Computed values

formula & symmetry & system & measured & method & remark & result \\
\hline
triclinic Ba3Pt4Zn7 & No. 2 & neutral Zn on the Pt site (ZnPt) (7-fold site), 28-atom cell, from the pure elements & - & PBEsol & - & formation enthalpy 1.46 eV \\
BaCoO3 & Cmcm & (100) surface, 11.4 Å film & - & PBEsol & doubtful & E_surf 0.54 J/m2 \\
orthorhombic Ta4NbMo & No. 38 & - & - & PBEsol & - & N(E) within ~0.4 eV of EF 1.149 states/eV per atom; E_mix (ref. Nb5Mo and Ta5Mo, both Cmmm) -8.831 meV per atom \\
Mg3TaPd4 & P4/mmm & (110) surface, 10.3 Å film & - & HSE06 & doubtful: it includes the strain energy of another functional's geometry & E_surf 1.37 J/m2 \\
rhombohedral In6AlP6Sb & No. 160 & - & - & r2SCAN & - & lattice parameter a 4.192 Å; c 72.25 Å \\
L12 FePt3 & - & Pt-site Pb (PbPt), 1 in 24 & - & r2SCAN & not the ground state & N(E) within ~0.4 eV of EF 0.768 states/eV per atom; spin polarization ratio near the Fermi energy -42.19 %; total magnetic moment per cell 37.8 μB; largest local magnetic moment (spin contribution) 3.611 μB \\
Fr4ClBr3 & Pm-3m & - & - & DD-r2SCANH & - & theoretical largest Eg near the Fermi energy 6.948 eV; theoretical energy of the lowest unoccupied state relative to the highest occupied state 6.948 eV \\
orthorhombic Rh5CuAl6 & No. 71 & (001)-oriented surface, 6.4 Å film & - & r2SCAN & - & mean NN distance 2.521 Å; vertical distance between the film's topmost and bottommost nuclei 4.448 Å; shortest nearest-neighbor distance 2.458 Å \\
tetragonal iridium & No. 139 & As on a lattice site (AsIr), 1 in 36 & - & LDA & doubtful: it includes the strain energy of another functional's geometry & energy of substitution 1.34 eV \\
Ag2GaAl4 & R-3m & - & - & PBEsol & doubtful & N(E) within ~0.2 eV of EF 0.314 states/eV per atom \\
rhombohedral Ba4ZrTa3O12 & No. 166 & - & - & PBEsol & - & mean atomic volume 14.5 A^3/atom \\
MnBiVO5 & P1 & Cu substituting for Mn, 1 in 4 & - & PBEsol & - & total magnetic moment per cell 4 μB; largest local magnetic moment (spin contribution) 3.929 μB \\
BaGaGeH & P3m1 & (11-20) surface, 6.5 Å film & - & LDA & doubtful: the gap is so narrow that the bands may be crossed or inverted & theoretical direct band gap 0.488 eV \\
magnesium aluminate spinel & No. 227 & Mg-site Pt (PtMg), 1 in 8 & - & PBEsol & - & energy of substitution 8.85 eV \\
monoclinic Ga5As3Sb2 & No. 8 & neutral interstitial F atom (F_i), 30-atom cell & - & r2SCAN & - & maximum host-atom displacement Δr_max 0.282 Å \\
orthorhombic uranium trioxide & No. 19 & O-site H (HO) (site 1 of 3), 1 in 24 & undoped UO3 (phase not stated): band gap = 2.3 eV & HSE06 & doubtful & theoretical largest Eg near the Fermi energy 1.887 eV \\
monoclinic lithium indium tungstate & No. 15 & O-site P (PO) (site 4 of 4), 1 in 32 & - & PBEsol & - & total magnetic moment per cell 1 μB; largest local magnetic moment (spin contribution) 0.384 μB \\
tetragonal SrGaAlSe4 & No. 125 & - & - & PBEsol & - & mean atomic volume 26.0 A^3/atom \\
hexagonal MoPt3Ni3 & No. 176 & (0001)-oriented surface, 4.3 Å film & - & HSE06 & - & theoretical band gap 0.00 eV \\
nickel disulfide & - & ultrathin sheet & - & LDA & - & valence band maximum below the vacuum level 5.54 eV \\
tetragonal La2Sc2In2O & No. 139 & - & - & r2SCAN & - & N(E) within ~0.4 eV of EF 0.561 states/eV per atom \\
Pd7SiAl8 & Fd-3m & far pair & - & PBEsol & doubtful & pair interaction energy (negative = attractive) 0.441 eV \\
tetragonal V2RhGa & No. 139 & - & - & r2SCAN & - & lattice parameter a 4.124 Å; c 12.61 Å \\
monoclinic Ni2CuAl3 & No. 11 & neutral Cu on the Ni site (CuNi) (site 1 of 2), 24-atom cell, from the pure elements & - & TM & doubtful: it includes the strain energy of another functional's geometry & formation enthalpy 0.94 eV \\